LAK predicts that Li2AuSb in F-43m has a density of states within about 0.4 eV of the Fermi level of 0.068 states/eV per atom. WC gives trigonal Ca₂Ni₃CuSiGe in P3m1 (1/1 SL) a density of states within about 0.4 eV of the Fermi level of 0.510 states/eV per atom. HSE06 gives orthorhombic lanthanum orthotantalate in Cmc2₁ a computed band gap of 4.98 eV. MACE-MPA-0 (machine-learned potential) gives tetragonal Nb₄Cr₂IrRh in P4/mmm (1/1 SL) an energy of formation of -0.20 eV per atom. r²SCAN predicts that rhombohedral NbTaCo₃Ir in R3m has an energy of formation of -0.25 eV per atom. MACE-MPA-0 (machine-learned potential) gives tetragonal MgTaPtAu in P4mm (3/3 SL) a bulk modulus of 137 GPa. vdW-DF-C09 predicts that LaAlSe2 in Pm has a volume of 24.3 Å³ per atom. MEAM (force field) predicts that orthorhombic Mn₂CoNi in Cmmm has an elastic Debye temperature of 403.5 K. SG4 gives tetragonal MgP₂ in I4₁22 a bulk modulus of 49 GPa. r²SCAN predicts that orthorhombic VCrB₂ in Amm2 (1/1 SL) has a density of 6.019 g/cm³, a mean distance to the nearest neighbour of 1.981 Å, a lattice constant a of 2.928 Å, a lattice constant b of 2.973 Å, a lattice constant c of 7.897 Å and a mean distance from Cr to its 7 nearest neighbours of 2.212 Å. r²SCAN predicts that TaMo3 in P4/mmm has an energy of formation of -0.12 eV per atom. LDA predicts that rhombohedral ordered ZnSe₀.₂₅Te₀.₇₅ in R3m (remark: doubtful: it includes the strain energy of another functional's geometry) has an energy of formation of -0.31 eV per atom. r²SCAN predicts that monoclinic ordered Cs₀.₅Rb₀.₅Mg₀.₅Cd₀.₅Sb in Pm (2/2 SL) has a bulk modulus of 20 GPa. MGGAC gives ZrSnSi2O8 in I-4 (1 + 1 superlattice) an onset of strong absorption (10 per μm) of 4.883 eV, a reflectance at 589 nm of 10.69 %, a refractive index at 589 nm of 1.971, an extinction coefficient at 589 nm of 0.000, a refractive index at 193 nm of 2.227 and an extinction coefficient at 193 nm of 0.295. PBEsol predicts that trigonal ordered CuCNSe₀.₅S₀.₅ in P3m1 (1/1 SL) has an energy of formation of 0.22 eV per atom. HISS predicts that tetragonal Ba₂ScBiN₆ in P4/mmm (2/2 SL) (remark: doubtful: the cells may be in different spin or electronic states, so their differences needn't come from the stated change) has a volume of 16.0 Å³ per atom. PBEsol gives Yb2Eu2Bi2O in I4/mmm (1 + 1 superlattice) a volume of 25.6 Å³ per atom. r²SCAN+D4 predicts that a 2D sheet of Sb₂SSe₂ has an electron affinity of 4.78 eV. r²SCAN gives cubic Co₂LiGe in Fm3̄m (remark: doubtful: the average over energy may be far from the value at the Fermi level itself, and can even change the other way) a density of states within about 0.4 eV of the Fermi level of 0.621 states/eV per atom. PET-OMat-S (machine-learned potential) predicts that orthorhombic FeAuGa₂ in Pmma has a bulk modulus of 110 GPa. MACE-MPA-0 (machine-learned potential) predicts that orthorhombic Mn₂NiPdAl₄ in Pmmm (1/1 SL) has a shear modulus (Hill average) of 49.83 GPa, a Young's modulus (Hill average) of 129.6 GPa, a Poisson's ratio (Hill average) of 0.300, a longitudinal speed of sound in a polycrystal of 5.378 km/s, a transverse speed of sound in a polycrystal of 2.875 km/s and an elastic Debye temperature of 404.7 K. PBEsol+DMFT predicts that orthorhombic ordered Mo₀.₅W₀.₅Pt₂ in Pmmn (2/2 SL) has a largest lasting moment of a d shell in the paramagnet of 0.140 μB, a largest instantaneous moment of a d shell of 1.790 μB and a mass enhancement of the quasiparticles of 1.047. HSE06 gives tetragonal Al₂S₂Te in I4₁md (remark: doubtful: two programs disagree under PBEsol) a mean distance to the nearest neighbour of 2.335 Å and a lattice constant c of 10.19 Å. r²SCAN+rVV10 predicts that a 2D sheet of Sb₂S₂Te (bilayer, 0° twist, S atop S) has an electron affinity of 4.85 eV.